{"formula": "amorphous InGaZnO4 with a low mass density of 4.75 g cm⁻³", "case": "O atom (neighbours Ga at 1.80 Å (which has 3 O), Ga at 1.86 Å (4 O), Zn at 2.01 Å (4 O); 2.18 Å from the defect) at an O vacancy (charge +2; the missing O was bonded to 1 In, 1 Ga and 1 Zn; nearest metals Zn at 1.9 Å, In at 2.2 Å, Ga at 2.5 Å, Ga at 3.2 Å and Ga at 3.3 Å)", "xc": "r2SCAN", "remark": "such values missed their lab check; a learned potential made the glass", "¹⁷O C_Q [MHz]": 4.60, "EFG asymmetry parameter η": 0.47}